First-principles data

We ran PBEsol at r²SCAN's lattice on the (H(i) + H(i)) complex in GaSb (defect charge 0, near-Cs geometry, strictly C1) and found that its bond length H-H (at the defect, 64-site cell, one k-point) is 0.784 Å.